[r2SCAN+rVV10 with HSE06 band edges] monoclinic Ba3P14(010)/tetragonal Ga2AsP(100) [zincblende (110)] interface: valence band offset E_v(film) − E_v(substrate) = -0.649 eV, conduction band offset E_c(film) − E_c(substrate) = 0.0261 eV